Relaxed structures from a DFT study of Ti on Mo's site beside a vacancy of Te in free-standing monolayer 2H-MoTe2

They can include metastable forms and reference structures, such as a clean host or a free molecule. Learned potentials proposed many of the starting structures, and made any amorphous part.

A slab (Mo35Te71Ti, charge +1, net moment 1 μB), relaxed in rev-vdW-DF2:
107
Lattice="21.2289 0 0 -10.6145 18.3848 0 0 0 20" pbc="T T F"
Te 14.028 1.946 8.099
Te 3.498 2.089 8.15
Te 1.812 5.181 8.113
Te -3.509 8.308 8.101
Te 8.779 17.325 8.14
Te -8.875 17.404 8.08
Te 17.586 1.838 8.174
Te 10.578 2.038 8.2
Te 7.062 2.063 8.175
Te 5.331 5.119 8.213
Te 8.878 5.115 8.183
Te 12.454 5.078 8.194
Te -1.643 5.244 8.17
Te 10.658 8.149 8.196
Te 14.215 8.123 8.196
Te 3.566 8.202 8.193
Te 7.107 8.176 8.184
Te 0.019 8.265 8.183
Te 5.314 11.231 8.179
Te 8.862 11.219 8.188
Te 12.396 11.209 8.184
Te -5.318 11.261 8.199
Te -1.772 11.304 8.182
Te 1.77 11.263 8.181
Te -7.116 14.318 8.193
Te -3.583 14.335 8.182
Te -0.043 14.314 8.183
Te 3.503 14.269 8.182
Te 7.069 14.271 8.207
Te 10.622 14.285 8.184
Te 1.692 17.323 8.183
Te 5.183 17.279 8.16
Te -5.37 17.416 8.222
Te -1.821 17.373 8.177
Te 16.127 4.988 8.304
Mo 7.057 0.038 10
Mo 3.432 0.092 10
Te -0.454 2.312 10
Mo 15.72 2.765 10
Mo 5.293 3.048 9.999
Mo 12.39 3.027 10
Mo 8.82 3.08 10
Mo 1.946 3.266 9.999
Mo 18.203 3.771 10
Mo 7.119 6.142 9.999
Mo 10.669 6.098 10
Mo 14.242 6.074 10
Mo 0.168 6.24 10
Mo 3.537 6.155 10
Mo -3.358 6.429 10
Mo -5.263 9.195 10
Mo 1.788 9.239 10
Mo 5.339 9.204 10
Mo 8.88 9.179 10
Mo 12.438 9.165 10
Mo -1.784 9.27 10
Mo 3.541 12.246 10
Mo 7.078 12.224 10
Mo 10.631 12.243 10
Mo -3.547 12.3 10
Mo -0.001 12.286 10
Mo 14.132 12.266 10
Mo -5.355 15.342 10
Mo -1.814 15.341 10
Mo 1.732 15.295 10
Mo 5.255 15.287 10
Mo 8.871 15.292 10
Mo 12.338 15.363 10
Ti 10.642 18.011 10
Mo 6.961 18.169 10
Mo 3.449 18.348 10
Mo -0.053 18.366 10
Te 16.127 4.988 11.696
Te 17.586 1.838 11.825
Te 10.578 2.038 11.799
Te 3.498 2.09 11.849
Te 7.062 2.063 11.824
Te 5.331 5.119 11.786
Te 8.878 5.115 11.816
Te 12.454 5.078 11.805
Te -1.643 5.244 11.829
Te 10.658 8.149 11.803
Te 14.215 8.123 11.804
Te 3.566 8.201 11.806
Te 7.107 8.176 11.815
Te 0.02 8.265 11.816
Te 5.314 11.231 11.821
Te 8.862 11.219 11.812
Te 12.396 11.209 11.815
Te -5.318 11.261 11.8
Te -1.772 11.304 11.818
Te 1.77 11.263 11.819
Te -7.116 14.318 11.806
Te -3.583 14.335 11.817
Te -0.043 14.314 11.816
Te 3.503 14.269 11.818
Te 7.069 14.271 11.792
Te 10.622 14.285 11.815
Te 1.692 17.323 11.816
Te 5.183 17.279 11.839
Te -5.37 17.416 11.777
Te -1.821 17.373 11.822
Te 14.028 1.946 11.9
Te 1.812 5.181 11.886
Te -3.509 8.308 11.898
Te 8.778 17.325 11.86
Te -8.874 17.404 11.92

A slab (Mo35Te71Ti), relaxed in rev-vdW-DF2:
107
Lattice="21.2289 0 0 -10.6145 18.3848 0 0 0 20" pbc="T T F"
Te 14.021 1.946 8.1
Te 1.823 5.19 8.124
Te -3.508 8.304 8.103
Te -8.87 17.392 8.074
Te 17.572 1.84 8.169
Te 10.574 2.035 8.208
Te 3.486 2.094 8.169
Te 7.066 2.055 8.165
Te 5.33 5.113 8.233
Te 8.876 5.112 8.183
Te 12.448 5.079 8.193
Te -1.641 5.23 8.18
Te 14.212 8.125 8.196
Te 3.565 8.214 8.188
Te 7.104 8.176 8.183
Te 10.653 8.153 8.205
Te 0.024 8.263 8.195
Te 5.311 11.233 8.189
Te 8.858 11.225 8.188
Te 12.395 11.214 8.185
Te -5.314 11.261 8.206
Te -1.769 11.301 8.182
Te 1.77 11.27 8.175
Te -7.104 14.315 8.187
Te -3.577 14.333 8.18
Te -0.04 14.314 8.189
Te 3.504 14.273 8.181
Te 7.063 14.27 8.196
Te 10.625 14.292 8.204
Te 1.694 17.323 8.18
Te 5.186 17.28 8.166
Te 8.791 17.327 8.162
Te -5.373 17.419 8.239
Te -1.818 17.369 8.176
Te 16.116 4.992 8.306
Mo 7.075 0.044 10
Mo 3.411 0.089 10
Te -0.512 2.324 9.997
Mo 15.709 2.767 10
Mo 5.312 3.016 10
Mo 12.388 3.03 10
Mo 8.809 3.078 10
Mo 1.9 3.266 10
Mo 18.187 3.768 10
Mo 7.132 6.15 10
Mo 10.666 6.092 10
Mo 14.231 6.078 10
Mo 0.163 6.228 10
Mo 3.536 6.183 10
Mo -3.363 6.425 10
Mo -5.265 9.19 10
Mo 5.339 9.199 10
Mo 8.869 9.187 10
Mo 12.441 9.171 10
Mo -1.79 9.272 10
Mo 1.797 9.261 10
Mo 7.078 12.234 10
Mo 10.629 12.234 10
Mo -3.537 12.303 10
Mo 0.002 12.283 10
Mo 3.53 12.254 10
Mo 14.132 12.271 10
Mo -5.346 15.326 10
Mo -1.814 15.341 10
Mo 1.736 15.3 10
Mo 5.258 15.281 10
Mo 8.839 15.285 10
Mo -8.853 15.36 10
Ti 10.679 18.078 10
Mo 6.957 18.187 10
Mo 3.443 18.349 10
Mo -0.049 18.356 10
Te 16.117 4.992 11.694
Te 17.572 1.84 11.83
Te 10.574 2.035 11.792
Te 3.486 2.094 11.831
Te 7.066 2.055 11.835
Te 5.33 5.113 11.767
Te 8.876 5.112 11.817
Te 12.448 5.079 11.808
Te -1.641 5.229 11.82
Te 14.212 8.125 11.805
Te 3.565 8.213 11.812
Te 7.104 8.176 11.817
Te 10.653 8.153 11.795
Te 0.024 8.263 11.805
Te 5.311 11.233 11.811
Te 8.858 11.225 11.812
Te 12.395 11.214 11.815
Te -5.314 11.261 11.794
Te -1.769 11.301 11.818
Te 1.77 11.27 11.825
Te -7.104 14.315 11.813
Te -3.577 14.333 11.821
Te -0.04 14.314 11.811
Te 3.504 14.273 11.819
Te 7.063 14.27 11.804
Te 10.625 14.293 11.796
Te 1.694 17.322 11.82
Te 5.186 17.28 11.833
Te 8.791 17.328 11.838
Te -5.373 17.419 11.762
Te -1.818 17.369 11.824
Te 14.021 1.946 11.9
Te 1.823 5.19 11.876
Te -3.508 8.304 11.897
Te -8.87 17.393 11.926

A slab (Mo35Te71Ti, charge -1, net moment 1 μB), relaxed in rev-vdW-DF2:
107
Lattice="21.2289 0 0 -10.6145 18.3848 0 0 0 20" pbc="T T F"
Te 7.047 2.042 8.142
Te 10.615 2.041 8.143
Te 14.182 2.042 8.143
Te 8.836 5.107 8.125
Te 12.393 5.107 8.126
Te -3.521 8.15 8.138
Te 3.521 8.15 8.137
Te 7.068 8.173 8.122
Te 10.614 8.179 8.129
Te 14.161 8.173 8.122
Te -5.298 11.233 8.141
Te -1.763 11.22 8.137
Te 1.763 11.22 8.137
Te 5.298 11.233 8.14
Te 8.844 11.254 8.127
Te 12.385 11.254 8.127
Te -7.07 14.312 8.132
Te -3.541 14.304 8.14
Te 0 14.295 8.147
Te 3.541 14.304 8.14
Te 7.07 14.312 8.132
Te -1.779 17.365 8.137
Te 1.779 17.365 8.137
Te 3.434 2.054 8.203
Te 17.796 2.054 8.204
Te -1.722 5.034 8.177
Te 1.721 5.033 8.177
Te 5.277 5.097 8.165
Te 15.953 5.096 8.166
Te 0 8.11 8.196
Te 10.614 14.355 8.197
Te -8.871 17.42 8.192
Te -5.348 17.39 8.192
Te 5.348 17.39 8.192
Te 8.871 17.419 8.193
Mo 8.831 3.07 9.939
Mo 12.398 3.07 9.939
Mo 7.076 6.139 9.938
Mo 10.614 6.126 9.93
Mo 14.153 6.139 9.939
Mo -5.298 9.177 9.94
Mo 5.298 9.177 9.939
Mo 8.834 9.202 9.931
Mo 12.394 9.202 9.931
Mo 0 12.241 9.949
Mo -7.07 12.263 9.942
Mo -3.522 12.256 9.945
Mo 3.522 12.255 9.945
Mo 7.069 12.263 9.942
Mo 10.615 12.252 9.944
Mo -1.773 15.323 9.948
Mo 1.773 15.323 9.948
Mo 0 18.373 9.944
Mo 3.518 0.047 10.02
Mo 7.088 0.008 9.959
Mo 14.141 0.008 9.959
Mo 17.71 0.047 10.021
Mo 5.29 3.049 9.97
Mo 15.94 3.049 9.971
Mo 0 6.047 10.015
Mo -3.493 6.131 9.967
Mo 3.494 6.131 9.966
Mo -1.783 9.188 9.959
Mo 1.782 9.188 9.959
Mo -8.776 15.327 9.979
Mo -5.308 15.302 9.961
Mo 5.308 15.302 9.961
Mo 8.776 15.327 9.979
Mo -1.76 3.113 10.081
Mo 1.76 3.112 10.08
Ti 10.615 18.261 10.101
Te 10.615 2.047 11.737
Te 5.305 5.113 11.748
Te 8.845 5.114 11.743
Te 12.384 5.114 11.744
Te 15.924 5.113 11.748
Te 7.078 8.177 11.748
Te 10.614 8.178 11.729
Te 14.151 8.177 11.748
Te -5.301 11.229 11.741
Te 5.301 11.229 11.741
Te 8.843 11.24 11.748
Te 12.386 11.239 11.748
Te 0 14.295 11.75
Te 10.615 14.316 11.733
Te 0 2.018 11.784
Te 7.081 2.049 11.768
Te 14.148 2.049 11.768
Te 3.55 2.065 11.837
Te 17.68 2.065 11.838
Te -3.543 8.175 11.771
Te 0 8.164 11.758
Te 3.543 8.175 11.771
Te -1.767 11.233 11.764
Te 1.767 11.232 11.764
Te -7.052 14.275 11.787
Te -3.529 14.293 11.762
Te 3.529 14.293 11.762
Te 7.052 14.274 11.787
Te -5.296 17.361 11.766
Te -1.764 17.362 11.763
Te 1.764 17.362 11.763
Te 5.296 17.361 11.766
Te -1.792 5.117 11.859
Te 1.792 5.117 11.857
Te -8.807 17.314 11.878
Te 8.807 17.314 11.878

A slab (Mo35Te71Ti, charge -2), relaxed in rev-vdW-DF2:
107
Lattice="21.2289 0 0 -10.6145 18.3848 0 0 0 20" pbc="T T F"
Te 10.614 8.173 8.046
Te 7.019 2.039 8.072
Te 10.615 2.038 8.057
Te 14.21 2.039 8.073
Te -1.686 5.008 8.136
Te 1.686 5.008 8.136
Te 5.261 5.09 8.078
Te 8.829 5.099 8.05
Te 12.4 5.099 8.05
Te 15.968 5.09 8.078
Te -3.508 8.137 8.078
Te 0 8.12 8.116
Te 3.508 8.137 8.078
Te 7.059 8.166 8.051
Te 14.17 8.167 8.051
Te -5.296 11.233 8.061
Te -1.763 11.222 8.071
Te 1.763 11.222 8.072
Te 5.295 11.233 8.061
Te 8.84 11.251 8.055
Te 12.389 11.251 8.055
Te -7.081 14.322 8.064
Te -3.547 14.309 8.07
Te 0 14.298 8.067
Te 3.547 14.309 8.07
Te 7.081 14.322 8.064
Te 10.614 14.339 8.09
Te -8.904 17.444 8.148
Te -5.36 17.392 8.098
Te -1.785 17.366 8.063
Te 1.785 17.366 8.063
Te 5.36 17.392 8.098
Te 8.904 17.444 8.148
Te 3.358 2.059 8.166
Te 17.871 2.059 8.166
Mo 10.614 6.123 9.848
Mo 3.528 0.024 9.945
Mo 17.701 0.024 9.945
Mo 5.269 3.067 9.898
Mo 8.829 3.057 9.857
Mo 12.4 3.057 9.857
Mo 15.96 3.067 9.899
Mo -3.508 6.113 9.904
Mo 3.508 6.113 9.904
Mo 7.06 6.125 9.861
Mo 14.169 6.125 9.861
Mo -5.292 9.184 9.866
Mo -1.766 9.19 9.893
Mo 1.766 9.19 9.893
Mo 5.292 9.183 9.866
Mo 8.837 9.192 9.852
Mo 12.392 9.192 9.852
Mo -7.061 12.262 9.865
Mo -3.529 12.256 9.871
Mo 0 12.255 9.877
Mo 3.53 12.257 9.871
Mo 7.061 12.262 9.865
Mo 10.614 12.258 9.865
Mo -8.817 15.306 9.901
Mo -5.312 15.323 9.884
Mo -1.769 15.323 9.872
Mo 1.769 15.323 9.872
Mo 5.312 15.323 9.884
Mo 8.817 15.306 9.901
Mo -3.546 18.381 9.88
Mo 0 18.378 9.863
Mo 3.546 18.381 9.881
Ti 0 0.118 10.027
Mo -1.613 3.063 10.031
Mo 1.613 3.062 10.031
Mo 0 6.101 9.963
Te 7.064 2.045 11.68
Te 10.614 2.044 11.658
Te 14.165 2.045 11.68
Te 3.501 2.069 11.737
Te 17.729 2.07 11.737
Te 5.302 5.107 11.689
Te 8.842 5.104 11.656
Te 12.387 5.104 11.656
Te 15.927 5.107 11.689
Te -3.539 8.169 11.694
Te 0 8.186 11.718
Te 3.539 8.169 11.694
Te 7.074 8.17 11.664
Te 10.614 8.169 11.652
Te 14.155 8.17 11.664
Te -5.302 11.231 11.672
Te -1.769 11.242 11.689
Te 1.769 11.242 11.689
Te 5.302 11.231 11.672
Te 8.842 11.235 11.663
Te 12.387 11.235 11.663
Te -7.064 14.287 11.7
Te -3.536 14.301 11.68
Te 0 14.303 11.679
Te 3.536 14.301 11.681
Te 7.064 14.287 11.7
Te 10.614 14.301 11.681
Te -5.305 17.363 11.707
Te -1.768 17.366 11.679
Te 1.768 17.366 11.679
Te 5.305 17.363 11.707
Te -1.777 5.098 11.776
Te 1.777 5.098 11.776
Te -8.849 17.341 11.762
Te 8.849 17.341 11.762
Te 0 2.048 11.954
